formula & space group & case & functional & result \\
\hline
GdZn$_{3}$P$_{3}$ & #194 & - & r2SCAN+rVV10 & density 5.50 g/cm³; energy above competing phases -29 meV/atom; cohesive energy 3.58 eV/atom \\
NbNiAl & #63 & - & r²SCAN & energy of formation -0.49 eV/atom \\
W4B2C3 & R-3m & - & r²SCAN & bulk modulus 381 GPa \\
ordered YBr$_{0.5}$Cl$_{2.5}$ & #6 & - & r2SCAN+rVV10 & energy of formation -2.59 eV/atom \\
silver bismuth telluride & #10 & - & r2SCAN+rVV10 & net moment 0.00 μB/atom \\
MnSO4 & Cmcm & - & HSE & band gap by HSE06 5.97 eV \\
Tm6FeBi2 & P-62m & - & r²SCAN & bulk modulus 62 GPa \\
Pt$_{3}$BrCl$_{5}$ & #1 & - & r2SCAN+rVV10 & density 6.70 g/cm³; cohesive energy 3.44 eV/atom \\
BaPd$_{2}$As$_{4}$ & #139 & - & r²SCAN & volume 23.7 Å³/atom \\
BeZrF$_{6}$ & #225 & - & GGA-PBE & shear modulus 39 GPa; Young's modulus 103 GPa \\
TlAgZr$_{2}$Se$_{5}$ & #11 & - & r2SCAN+rVV10 & density 6.07 g/cm³; energy above competing phases 39 meV/atom; cohesive energy 4.57 eV/atom \\
Rb$_{3}$Mn$_{2}$O$_{8}$ & #166 & double counting: following, kelvin: 600 & PBEsol+DMFT at 600 K & magnetic ions' share of the states at the poorer edge of the gap by DMFT, taken as 0 if there is no gap or a wide band sets it 0.0 % \\